Simulation summary

- CH3NCH2 adsorbed on Al-terminated Al3Ti(110) precovered with 11.4 C per nm², 1.4 nm² cell: RPBE//rev-vdW-DF2 (remark: the same calculation in rev-vdW-DF2 missed its lab check on clean surfaces; the surface itself rearranges; may include a further rebuilding of the surface) adsorption energy (negative if bound) -1.53 eV, change in adsorption energy from the clean surface (positive if weaker) -1.14 eV
- CoCp(CO)2 adsorbed on bare GaAs(110), adsorbed as the whole molecule, 0.74 per square nanometre: RPBE-D3//r²SCAN+rVV10 (remark: the same calculation in r2SCAN+rVV10 missed its lab check) adsorption energy (negative if bound) -0.61 eV
- Si<sub>2</sub>H<sub>6</sub> on the 2×1 Si(100) surface, each dimer half NH<sub>2</sub>- and half H-terminated, with the NH<sub>2</sub> ends all on one side of the row, adsorbed as the whole molecule, 0.85 per square nanometre: HSE06-D3//r²SCAN+rVV10 (remark: not checked against measurements; at best metastable, as a reacted form is lower in r2SCAN+rVV10) adsorption energy (negative if bound) -0.42 eV
- Hf(NMe2)4 adsorbed on diamond(111), with one H on each top C atom, coverage 1.14 per nm², intact: rev-vdW-DF2//r²SCAN+rVV10 (remark: not checked against measurements) adsorption energy (negative if bound) -0.65 eV
- HCl(ads) on Cl-precovered Ru(0001) with an Cl areal density of 5.9 × 10^14 cm⁻², A = 1.02 nm²: RPBE//rev-vdW-DF2 (remark: the same calculation in rev-vdW-DF2 missed its lab check on clean surfaces) adsorption energy (negative if bound) 0.02 eV
- EtOH adsorbed on Ge(111), with one H on each top Ge atom, adsorbed as the whole molecule, 0.80 per square nanometre: ωB97M-V//r²SCAN+rVV10 (remark: not checked against measurements) adsorption energy (negative if bound) -0.26 eV
- CO<sub>2</sub> adsorbate on delta-Ni<sub>2</sub>Si(100) indexed with b < a < c, Ni termination, precovered with CO at 5.7 nm⁻², A = 1.05 nm²: optB88-vdW//rev-vdW-DF2 (remark: the same calculation in rev-vdW-DF2 missed its lab check on clean surfaces) adsorption energy (negative if bound) -0.35 eV
- Zr(NEtMe)4 adsorbed on β-Si3N4(0001) with 6.0 OH and 6.0 NH per nm², coverage 0.67 per nm², intact: ωB97M-V//r²SCAN+rVV10 (remark: not checked against measurements; the surface is metastable, as it has a lower form; at best metastable, as a reacted form is lower in r2SCAN+rVV10) adsorption energy (negative if bound) -0.99 eV
- pyridine adsorbed on fluorinated anatase TiO2(001), with 4.7 terminal F per nm², adsorbed as the whole molecule, 0.78 per square nanometre: RPBE-D3//r²SCAN+rVV10 (remark: not checked against measurements; the real surface's reconstruction is left out) adsorption energy (negative if bound) -1.07 eV
- EtSH adsorbed on chlorinated α-Al2O3(0001), with 5.1 terminal Cl and 5.1 bridging OH per nm², adsorbed as the whole molecule, 0.73 per square nanometre: RPBE-D3//r²SCAN+rVV10 (remark: not checked against measurements) adsorption energy (negative if bound) -0.54 eV
- HMe-amd adsorbed on Ni/Si-terminated NiSi(010) (axes b < a < c), HMe-amd: N,N'-dimethylacetamidine: optB88-vdW//rev-vdW-DF2 (remark: the same calculation in rev-vdW-DF2 missed its lab check) adsorption energy (negative if bound) -2.34 eV, formation energy (against CH4(g), NH3(g) and H2(g)) 2.15 eV
- BCl3 adsorbed on fluorinated bixbyite In2O3(111), with 10.1 F per nm², coverage 0.56 per nm², intact: rev-vdW-DF2//r²SCAN+rVV10 (remark: not checked against measurements; one of several forms of this termination; a bond of the surface opens) adsorption energy (negative if bound) -1.37 eV
- acetylacetone (enol) adsorbed on GaN(0001), with three F for every four top Ga atoms, coverage 0.95 per nm², intact: RPBE-D3//r²SCAN+rVV10 (remark: not checked against measurements; the slab has an unscreened polarization field; a bond of the surface opens) adsorption energy (negative if bound) -2.35 eV
- HCHO adsorbed on Mo(110) with a precoverage of 1.7 C<sub>6</sub>H<sub>6</sub> nm⁻², A = 1.75 nm²: rev-vdW-DF2 (remark: this method missed its lab check on clean surfaces) adsorption energy (negative if bound) -2.40 eV
- HCOOH on β-Ga<sub>2</sub>O<sub>3</sub>(010) with a fluorinated surface of 2.9 terminal and 8.7 bridging F per nm², adsorbed as the whole molecule, 0.73 per square nanometre: ωB97M-V//r²SCAN+rVV10 (remark: not checked against measurements; the surface is metastable, as it has a lower form) adsorption energy (negative if bound) -1.64 eV
- SiH<sub>2</sub>I<sub>2</sub> on Si-terminated CoSi<sub>2</sub>(111) with 1.3 iPr-amd nm⁻² preadsorbed, 1.49 nm² cell, iPr-amd: N,N'-diisopropylacetamidinate: optB88-vdW//rev-vdW-DF2 (remark: the same calculation in rev-vdW-DF2 missed its lab check on clean surfaces) adsorption energy (negative if bound) -0.69 eV
- Al(N(CH3)2)(C2H5)2 adsorbed on Al-terminated D023-ZrAl3(110): optB88-vdW//rev-vdW-DF2 (remark: the same calculation in rev-vdW-DF2 missed its lab check; some starts fell apart, so it may be short-lived) adsorption energy (negative if bound) -2.13 eV, formation energy (against Al(s), CH4(g), NH3(g) and H2(g)) 2.09 eV
- WCl5 adsorbed on bare α-quartz SiO2(0001), closed by siloxane bridges, coverage 0.70 per nm², intact: r²SCAN+rVV10 (remark: not checked against measurements) adsorption energy (negative if bound) -0.42 eV
- SiMe3Cl adsorbed on a free monolayer of MoSe2, adsorbed as the whole molecule, 0.66 per square nanometre: ωB97M-V//r²SCAN+rVV10 (remark: not checked against measurements) adsorption energy (negative if bound) -0.46 eV
- SiH2Cl2 adsorbed on Si-terminated MnP-type RhSi(011) (axes b < a < c) precovered with 10.1 F per nm², 1.58 nm² cell: optB88-vdW//rev-vdW-DF2 (remark: the same calculation in rev-vdW-DF2 missed its lab check on clean surfaces; the surface itself rearranges; the layer rearranges into a lower form than its reference; the layer has a lower arrangement that the search missed; may include a further rebuilding of the surface) adsorption energy (negative if bound) -0.54 eV
- SiH<sub>2</sub>I<sub>2</sub> adsorbate on tetragonal MoSi<sub>2</sub>(112) (Si termination) precovered with (CH<sub>3</sub>)<sub>3</sub>CN at 2.4 nm⁻², A = 1.65 nm²: RPBE//rev-vdW-DF2 (remark: the same calculation in rev-vdW-DF2 missed its lab check on clean surfaces) adsorption energy (negative if bound) 0.23 eV
- RhH(CO)4 adsorbed on Rh(111) precovered with 10.2 O per nm², 1.57 nm² cell: optB88-vdW//rev-vdW-DF2 (remark: the same calculation in rev-vdW-DF2 missed its lab check on clean surfaces; it may split as it lands) adsorption energy (negative if bound) -1.56 eV
- SiHCl<sub>3</sub>(ads) on (Co,Si)-terminated CoSi(100) with preadsorbed Co (20.5 nm⁻²), A = 1.17 nm²: r²SCAN+rVV10//rev-vdW-DF2 (remark: the same calculation in rev-vdW-DF2 missed its lab check on clean surfaces; the energy of spin polarization is rev-vdW-DF2's; it may split as it lands; the slab's lower magnetic state isn't used) adsorption energy (negative if bound) -0.99 eV
- MoCl5 adsorbed on amorphous HfO2 with 6.7 F per nm², coverage 0.84 per nm², intact: HSE06-D3//r²SCAN+rVV10 (remark: not checked against measurements; partly dissociated, with a bond stretched by over 18%; one small patch, and a learned potential made the glass; the surface is metastable, as it has a lower form; a bond of the surface opens) adsorption energy (negative if bound) -2.01 eV